1. triclinic C4H4AlI3N2 (P-1): HSE06+D3(BJ) (remark: doubtful) electron effective mass 4.63 m₀
2. beta-lead monoxide (Pbcm): DFT (LDA) electron effective mass 0.37 m₀
3. triclinic Se2S (P1), ε_biax = -1.2% in the (001) plane: DFT (LDA) electron effective mass 0.43 m₀
4. Al4PAsSb2 (Cm): mBJ electron effective mass 0.40 m₀